First-principles data

compound	space group	functional	result
cubic Ti3IrAl2C	Fd-3m	DFT-r2SCAN	electric field gradient Vzz at Ir 15.1 ×10²¹ V/m²; iridium electric field gradient (EFG) asymmetry parameter 0.00
orthorhombic Y4MgS2	Cmcm	r2SCAN+rVV10	electric field gradient Vzz at Mg -0.82 ×10²¹ V/m²; magnesium electric field gradient (EFG) asymmetry parameter 0.15; Mg quadrupolar coupling magnitude 3.95 MHz; frequency of the uppermost Mg NQR line 1.18 MHz; electric field gradient Vzz at S -0.98 ×10²¹ V/m²; sulfur electric field gradient (EFG) asymmetry parameter 0.69